Crystal & Space group & System & Method & Remark & Result \\
\hline
Ta2AlC & P63/mmc & interstitial Au & DFT (r2SCAN) & not checked against measurements & Au defect formation energy (reference: elemental bulk Au) 1.32 eV \\
Ta4N5 & I4/m & Hf on Ta's site, rich limits set by the pure elements or spontaneous vacancies, ignoring other compounds & optB86b-vdW on r²SCAN geometries & not checked against measurements & solution energy of Hf under Ta-rich conditions, relative to bulk Hf -1.28 eV; solution energy of Hf under N-rich conditions, relative to bulk Hf -3.83 eV \\
non-crystalline Y$_{2}$O$_{3}$ & - & one Ar atom, lowest-energy site in one cell, centered 2.04 Å from the nearest atom of the pristine glass, shortest contact Ar–O 2.91 Å & r²SCAN on r²SCAN+rVV10 geometries & not checked against measurements; a learned potential made the glass; bonds of the glass change & binding energy of the dissolved species in the host (free gas as zero, negative if bound) 0.67 eV \\
interstitial Mo impurity in hydrogenated silicon carbonitride dielectric (amorphous SiCN:H, [H] = 21 at.%) & - & defect charge +3, E$_{F}$ at mid-gap, mean over cells (lowest-energy site in each) & PBEsol on r²SCAN geometries & not checked against measurements; the glass is a bond-switching model; the guest binds to a flaw of the glass in some cells; the glass settled further in some cells & solution energy with respect to elemental bulk Mo 4.84 eV; dissolution energy with respect to a free Mo atom -2.28 eV \\
Au & Fm$\bar{3}$m & B interstitial, B in its ground-state site, adjacent to 6 Au, reference state: alpha-rhombohedral boron & PBEsol on rescaled r²SCAN geometries & the same calculation in r2SCAN missed its lab check on heats of solution & heat of solution without zero-point correction 1.59 eV \\
an extra Ag atom in amorphous HfSiO4 & - & charge 0, mean over cells' lowest sites & HSE06 on r²SCAN geometries & not checked against measurements; a learned potential made the glass; an electronic state is unsure & dissolution energy with respect to a free Ag atom -0.19 eV \\
non-crystalline GeS$_{2}$ & - & one HF molecule, at one cell's lowest site, centred 3.04 Å from the nearest atom of the undisturbed glass, closest contacts H to S 2.14 Å and F to S 3.04 Å & PBE0-D3(BJ) on r²SCAN+rVV10 geometries & not checked against measurements; a learned potential made the glass & binding energy of the dissolved species in the host (free gas as zero, negative if bound) -0.40 eV \\
titanium silicide (Ti$_{5}$Si$_{3}$) & P6$_{3}$/mcm & S interstitial, lowest-energy site, S coordinated by 6 Ti, S from H$_{2}$S with H$_{2}$ released & RPBE on rescaled r²SCAN geometries & not checked against measurements & heat of solution without zero-point correction -2.37 eV; heat of solution with the ZPE correction calculated in r2SCAN -2.44 eV \\
intermetallic RuTi & Pm$\bar{3}$m & Nb incorporated on the Ru sublattice & optB86b-vdW on r²SCAN geometries & not checked against measurements & Nb impurity formation energy, referenced to bulk Nb and bulk Ru 1.46 eV \\
intermetallic PtAl$_{2}$ & Fm$\bar{3}$m & W incorporated on the Pt sublattice & RPBE on r²SCAN geometries & not checked against measurements & W impurity formation energy, referenced to bulk W and bulk Pt 4.78 eV \\
amorphous SnO2 & - & one N2 molecule, at one cell's lowest site, centred 2.24 Å from the nearest atom of the undisturbed glass, closest contact N to O 2.39 Å & PBE0-D3(BJ) on r²SCAN+rVV10 geometries & not checked against measurements; a learned potential made the glass; for the intact gas, which may also react with the glass & binding energy of the dissolved species in the host (free gas as zero, negative if bound) 1.05 eV \\
nickel silicide (NiSi) & Pnma & vanadium incorporated on the Ni sublattice & RPBE on r²SCAN geometries & not checked against measurements & V impurity formation energy, referenced to bulk V and bulk Ni 1.09 eV \\
interstitially incorporated Ni in amorphous As$_{2}$Se$_{3}$ & - & defect charge -1, E$_{F}$ at mid-gap, mean over cells (lowest-energy site in each) & r²SCAN+rVV10 on r²SCAN geometries & not checked against measurements; a learned potential made the glass; the guest binds to a flaw of the glass in some cells & solution energy with respect to elemental bulk Ni -0.12 eV; dissolution energy with respect to a free Ni atom -4.96 eV \\
interstitially incorporated Ir in amorphous Hf$_{2}$Si$_{2}$O$_{5}$N$_{2}$ & - & defect charge -1, E$_{F}$ at mid-gap, mean over cells (lowest-energy site in each) & DFT (r2SCAN) & not checked against measurements; a learned potential made the glass & solution energy with respect to elemental bulk Ir 2.91 eV; dissolution energy with respect to a free Ir atom -4.19 eV \\
an extra Ru atom in amorphous Y2O3 & - & charge +3, Fermi level at mid-gap, mean over cells' lowest sites & PBEsol on r²SCAN geometries & not checked against measurements; a learned potential made the glass; the glass settled further in some cells & solution energy with respect to elemental bulk Ru 3.14 eV; dissolution energy with respect to a free Ru atom -4.62 eV \\
tantalum boride (TaB$_{2}$) & P6/mmm & F interstitial, lowest-energy site, F coordinated by 1 B, relative to gas-phase F$_{2}$ & RPBE on rescaled r²SCAN geometries & not checked against measurements; the real crystal is probably full of vacancies, unlike this ideal one & heat of solution without zero-point correction 3.69 eV; heat of solution with the ZPE correction calculated in r2SCAN 3.75 eV \\
interstitially incorporated Zn in amorphous Ni$_{55}$W$_{45}$ & - & seeded in the largest open-volume sites and relaxed, site-averaged & RPBE on r²SCAN geometries & not checked against measurements; a learned potential made the glass & solution energy with respect to elemental bulk Zn 0.04 eV \\
vanadium nitride (V$_{2}$N) & P$\bar{3}$1m & Pd incorporated on the N sublattice, most stable of the symmetry-inequivalent sites & optB86b-vdW on r²SCAN geometries & not checked against measurements & solution energy of Pd relative to bulk Pd and N$_{2}$ 6.97 eV \\
TiSi2 & Cmcm & Pt on Ti's site, rich limits set by the pure elements or spontaneous vacancies, ignoring other compounds & RPBE on r²SCAN geometries & not checked against measurements & solution energy of Pt under Ti-rich conditions, relative to bulk Pt 2.20 eV; solution energy of Pt under Si-rich conditions, relative to bulk Pt 0.83 eV \\
Ni3Si & Pm-3m & Ir on Ni's site, rich limits set by the pure elements or spontaneous vacancies, ignoring other compounds & DFT (r2SCAN) & not checked against measurements & solution energy of Ir under Ni-rich conditions, relative to bulk Ir 0.36 eV; solution energy of Ir under Si-rich conditions, relative to bulk Ir -0.22 eV \\
non-crystalline As$_{2}$Se$_{3}$ & - & one Ar atom, lowest-energy site in one cell, centered 2.83 Å from the nearest atom of the pristine glass, shortest contact Ar–Se 3.26 Å & rev-vdW-DF2 on r²SCAN+rVV10 geometries & not checked against measurements; a learned potential made the glass & binding energy of the dissolved species in the host (free gas as zero, negative if bound) 0.01 eV \\
interstitially incorporated K in amorphous MoN & - & seeded in the largest open-volume sites and relaxed, site-averaged & DFT (r2SCAN) & not checked against measurements; a learned potential made the glass; the glass settled further at some sites; an estimate, as the glass settled further at some sites & solution energy with respect to elemental bulk K 2.10 eV \\
interstitial metal impurity, Ca, in hydrogenated amorphous Si with 10 at.% H & - & defect charge +1, E$_{F}$ at mid-gap, mean over cells (lowest-energy site in each) & r²SCAN+rVV10 on r²SCAN geometries & not checked against measurements; a learned potential made the glass; the glass settled further in some cells; charge or spin leaves the guest in some cells & solution energy with respect to elemental bulk Ca -1.51 eV; dissolution energy with respect to a free Ca atom -3.74 eV \\
zirconium carbide (ZrC) & Fm$\bar{3}$m & Re interstitial & optB86b-vdW on r²SCAN geometries & not checked against measurements & Re defect formation energy (reference: elemental bulk Re) 8.98 eV \\